TiMoB2 (space group Amm2)
functional: r²SCAN+rVV10
mass per unit volume: 6.73 g/cc
formation energy ΔEcp relative to the most competing phases: -16 meV atom⁻¹
atomisation energy per atom: 6.76 eV atom⁻¹
DOS at EF: 0.17 per eV per atom

Nd3ErO6 (space group R-3)
functional: the study of doping limits (r²SCAN, against HSE06's band edges)
n-type pinning energy below the CBM: 0.10 eV
p-type pinning energy relative to the VBM: 0.63 eV

CsAuSnS3 (space group C2/m), (110) surface
functional: r²SCAN+rVV10
E_vac − E_VBM: 5.33 eV

SrCa3O4 (space group R-3m)
functional: hybrid DFT (HSE06)
computed bandgap: 5.03 eV

MgSO3 (magnesium sulfite) (space group R-3)
functional: DFT (r2SCAN)
mean atomic volume: 11.8 Å³/atom

smirnite (Bi2O2(TeO3)), orbitals: Bi O Te
functional: r²SCAN+rVV10
computed difference between the minimum direct gap and the fundamental band gap of the freestanding monolayer: 0.00 eV
ionisation energy of a free-standing layer: 5.70 eV
vacuum potential step across an isolated monolayer: 0.00 eV
computed band gap increase from bulk to freestanding monolayer: 0.81 eV
2D magnetization M2D of a freestanding layer: 0 μB per nm²

CrTi2O5 (space group P-1), neutral V_O defect, O-rich limit
functional: r²SCAN+U
formation energy: 5.76 eV

LaCuIn (space group P-62m), He_i defect
functional: DFT (r2SCAN)
binding energy Eb of one inserted He atom: -1.53 eV
volume change on inserting one He atom: 8.3 Å^3
total magnetic moment of the cell with one extra He atom relative to the pristine cell: 1.14 μB